Calculated properties

Ag2AuSn (space group P4/mmm, no. 123) / r²SCAN / electronic density of states near the Fermi level (within about 0.4 eV): 0.295 states/eV per atom
Mg2Zr2PdPt3 (space group Imm2) / HSE06 / electronic density of states near the Fermi level (within about 0.4 eV): 0.467 states/eV per atom / ΔE_mix vs. P63/mmc MgZrPd2 and P63/mmc MgZrPt2: -12.13 meV atom⁻¹
NiCuSn2 (space group P-3m1), Al substituting for Sn, 1 in 18 / HSE06 / electronic density of states near the Fermi level (within about 0.4 eV): 0.300 states/eV per atom
As3Ti5 (space group P6_3/mcm, no. 193) / v2-sregTM / electronic density of states near the Fermi level (within about 0.4 eV): 0.888 states/eV per atom
Ag3Mg4 (space group R-3, no. 148) / vdW-DF-cx (remark: doubtful) / electronic density of states near the Fermi level (within about 0.4 eV): 0.317 states/eV per atom
Au4Cu3In (space group C2/m, no. 12) / TM / electronic density of states near the Fermi level (within about 0.4 eV): 0.306 states/eV per atom
C2SSiTi4 (space group P-6m2, no. 187), neutral S vacancy, 32-atom cell / r²SCAN / electronic density of states near the Fermi level (within about 0.4 eV): 0.415 states/eV per atom
Ti2WMoC3 (space group P1), Ta substituting for Mo, 1 in 4 / HSE06 / electronic density of states near the Fermi level (within about 0.4 eV): 0.280 states/eV per atom
Mg3ScNi4 (space group P4/mmm) / PBEsol (remark: doubtful: the average over energy may be far from the value at the Fermi level itself, and can even change the other way) / electronic density of states near the Fermi level (within about 0.4 eV): 0.537 states/eV per atom
MoNbPt14 (space group P4/mmm, no. 123), neutral Pt vacancy (site 1 of 5), 32-atom cell / PBEsol / electronic density of states near the Fermi level (within about 0.4 eV): 0.954 states/eV per atom
Al5AsInN5 (space group P3m1, no. 156), neutral N vacancy (site 2 of 5), 36-atom cell / LDA / electronic density of states near the Fermi level (within about 0.4 eV): 0.213 states/eV per atom
Ga2NTi3 (space group P4_132, no. 213) / vdW-DF / electronic density of states near the Fermi level (within about 0.4 eV): 0.727 states/eV per atom
W3Mo (space group Fm-3m) / PBEsol (remark: doubtful) / electronic density of states near the Fermi level (within about 0.4 eV): 0.566 states/eV per atom
Ca5InSi2 (space group Fmmm), neutral Si interstitial, 32-atom cell / WC / electronic density of states near the Fermi level (within about 0.4 eV): 0.551 states/eV per atom
BaFeNiP2 (space group Imm2, no. 44), Cs dopant on a Ba site, 1 in 6 / PBEsol / electronic density of states near the Fermi level (within about 0.4 eV): 0.647 states/eV per atom / net spin magnetisation per cell: 0.000 μB / maximum spin magnetic moment on a single atom: 1.033 μB
CaInPd (space group P31m, no. 157), neutral Pd vacancy (next to 3 Ca and 6 In), 27-atom cell / PBEsol / electronic density of states near the Fermi level (within about 0.4 eV): 0.498 states/eV per atom
Ge3IrLa2 (space group P6/mmm, no. 191) / HSE06 / electronic density of states near the Fermi level (within about 0.4 eV): 0.337 states/eV per atom
Co3Fe2Pt5 (space group P4/mmm, no. 123), Ir dopant on a Pt site (site 1 of 3), 5% Ir / r²SCAN / electronic density of states near the Fermi level (within about 0.4 eV): 0.724 states/eV per atom / degree of spin polarisation around EF: -55.85 % / net spin magnetisation per cell: 57.4 μB / maximum spin magnetic moment on a single atom: 3.192 μB
C11b Cr2Al (space group I4/mmm), Zr substituting for Al, 1 in 9 / PBEsol / electronic density of states near the Fermi level (within about 0.4 eV): 0.795 states/eV per atom
Al7AuLa2 (space group P4mm, no. 99) / AM05 / electronic density of states near the Fermi level (within about 0.4 eV): 0.407 states/eV per atom
HfN5Sc4 (space group Immm, no. 71) / HSE06 / electronic density of states near the Fermi level (within about 0.4 eV): 0.120 states/eV per atom
NbS6Sn2, Al dopant on a Sn site in a sheet, 1 in 8 / PBEsol / electronic density of states near the Fermi level (within about 0.4 eV): 0.228 states/eV per atom
Ca6IrPd3Sr4 (space group P1, no. 1) / SOGGA11 / electronic density of states near the Fermi level (within about 0.4 eV): 0.513 states/eV per atom
BaFe2Al9 (space group P6/mmm), neutral Fe vacancy, 24-atom cell / LDA / electronic density of states near the Fermi level (within about 0.4 eV): 0.434 states/eV per atom